Computed values

At the optB88-vdW level, a sheet of WSeTe (two layers, turned 180°, Te over Se) (remark: doubtful) shows an ionization potential of 5.6 eV.
According to PBE+D3(BJ), a sheet of BiSbSe2Te (two layers, parallel, Se over Te) has an ionization potential of 5.3 eV.
At the PBE+D3(BJ) level, a sheet of CdF2 (two layers, turned 180°, F over F) shows an ionization potential of 8.8 eV.
According to r2SCAN+D3(BJ), a sheet of InGaSeTe (two layers, turned 180°, Se over Te) (remark: doubtful) has an ionization potential of 4.9 eV.
According to DFT (LDA), an ultrathin sheet of ordered GaSe0.5S0.5 (2L, θ = 180°, S-over-hollow registry) (remark: doubtful) has an ionization potential of 5.6 eV.
According to HSEsol, an ultrathin sheet of SnSSe (bilayer, parallel stacking, Se over Se) (remark: doubtful) has an ionization potential of 6.9 eV.
At the DFT (LDA) level, an ultrathin sheet of tungsten disulfide (2L, θ = 180°, S atop W) shows an ionization potential of 5.5 eV.
At the r2SCAN+rVV10 level, an ultrathin sheet of BiSbSe3 (two stacked monolayers, same orientation, selenium above deeper-lying selenium) (remark: doubtful) shows an ionization potential of 5.5 eV.
At the DFT (LDA) level, an ultrathin sheet of gallium selenide (bilayer, parallel stacking, Se above a hollow site) shows an ionization potential of 5.7 eV.
According to PBE+D3(BJ), an ultrathin sheet of WSSe (remark: doubtful) has an ionization potential of 5.0 eV.
At the HSE06@PBE level, an ultrathin sheet of ordered InSe0.5S0.5 (remark: doubtful) shows an ionization potential of 6.8 eV.
According to PBE+D3(BJ), an ultrathin sheet of gallium(II) sulfide (2L, θ = 180°, S atop Ga) has an ionization potential of 5.9 eV.
According to revTPSS, an ultrathin sheet of hafnium diselenide has an ionization potential of 5.6 eV.
According to r2SCAN+D3(BJ), an ultrathin sheet of bismuth sulfide (2L, θ = 180°, S atop Bi) has an ionization potential of 6.4 eV.
At the PBE+D3(BJ) level, an ultrathin sheet of ordered In0.5Ga0.5Se (remark: doubtful) shows an ionization potential of 6.0 eV.
According to r2SCAN+D3(BJ), an ultrathin sheet of copper(I) iodide (2L, θ = 180°, I-over-hollow registry) has an ionization potential of 4.9 eV.
At the DFT (LDA) level, an ultrathin sheet of bismuth telluride shows an ionization potential of 5.5 eV.
According to DFT-HSE06, a sheet of ZrS2 (two layers, parallel, S over a deeper S) has an ionization potential of 7.0 eV.
According to r2SCAN+D3(BJ), a sheet of InS has an ionization potential of 6.7 eV.
According to DFT-r2SCAN, an ultrathin sheet of indium monotelluride (double layer, interlayer rotation 180°, Te–Te eclipsed across the interface) has an ionization potential of 5.4 eV.
At the DFT-HSE06 level, an ultrathin sheet of BiInSeTe2 (remark: doubtful) shows an ionization potential of 5.9 eV.
At the DFT (LDA) level, an ultrathin sheet of platinum disulfide (bilayer, parallel stacking, S over S) shows an ionization potential of 6.2 eV.
At the PBE+D3 level, a sheet of InGaTe2 (two layers, parallel, Te over Te) (remark: doubtful) shows an ionization potential of 5.2 eV.
According to HSE06@PBE, an ultrathin sheet of molybdenum ditelluride (2L, θ = 180°, Te atop Mo) has an ionization potential of 4.9 eV.